DD-r2SCANH run on YSc4In3N8 [Pm], P-for-N substitution (site 5 of 8), substitution level 1/16 finished: theoretical largest spacing between adjacent energy levels near the Fermi level = 1.949 eV, theoretical E_gap (HOMO-LUMO) = 1.949 eV
DFT-PBEsol run on CsTlZn2Sb2 [P-3m1], (11-20) surface, slab thickness = 11.3 Å finished: specific surface energy = 0.39 J m-2
DFT-r2SCAN run on WIr5Al4 [P4/mmm], (110) surface, slab thickness = 8.2 Å finished: WF = 5.08 eV
rev-vdW-DF2 run on Si2Sb2Te3S3 [P1] (remark: doubtful) finished: optical extinction coefficient at a wavelength of 589 nm = 1.984
PET-OMat-S (machine-learned potential) run on HfSHBr, Ta substituting for Hf in a sheet, 1 in 9 finished: energy of substitution = 2.10 eV
HSE12 run on Y3Au2Zn3 [Cmcm], (010) surface, slab thickness = 10.3 Å finished: theoretical band gap = 0.00 eV
DFT (LDA) run on In6GaP4As3 [Cm], Ge-for-As substitution (next to 4 In), substitution level 1/9 (remark: doubtful: it includes the strain energy of another functional's geometry) finished: energy of substitution = 1.18 eV
DFT-HSE06 run on CsAgZrF6 [P312], neutral Cs vacancy, 54-atom cell, chemical potentials of the pure elements (remark: doubtful: it includes the strain energy of another functional's geometry) finished: ΔEf = 6.67 eV
DFT-r2SCAN run on MoPt2Si3 [Pmc21], Sn-for-Si substitution (next to 1 Mo, 5 Pt and 2 Si), substitution level 1/12 finished: lattice parameter a = 3.512 Å, unit-cell edge length b = 9.299 Å, c = 5.540 Å, average distance from the dopant site to its 8 nearest neighbors = 2.722 Å, ΔV/V (per-atom volumes) = 2.474 %
DFT-r2SCAN run on CaNi2 [P63/mmc], (10-10) surface, slab thickness = 8.6 Å finished: specific surface energy = 1.09 J m-2
PBEsol+DMFT run on Fe2Co7Al3 [Immm] finished: largest local d moment surviving at long times in the paramagnet = 2.520 Bohr magnetons, largest instantaneous d-electron local moment = 2.747 Bohr magnetons
r2SCAN+rVV10 run on NaLaNiWO6 [P21/m] finished: maximum spin magnetic moment on a single atom = 1.685 Bohr magnetons
DFT-HSE06 run on Cu2HfSe2Te [P-1] finished: theoretical largest spacing between adjacent energy levels near the Fermi level = 0.873 eV, theoretical E_gap (HOMO-LUMO) = 0.873 eV
HISS run on powellite (calcium molybdate), (101) surface, slab thickness = 14.2 Å (remark: doubtful: it includes the strain energy of another functional's geometry) finished: specific surface energy = 0.59 J m-2
DFT-HSE06 run on BaPdZn2 [R3m], Ga-for-Zn substitution (site 2 of 2), substitution level 1/16 finished: energy of substitution = -0.28 eV
MACE-MPA-0 (machine-learned potential) run on V2MoCr [Fm-3m], (110) surface, slab thickness = 6.3 Å finished: specific surface energy = 2.60 J m-2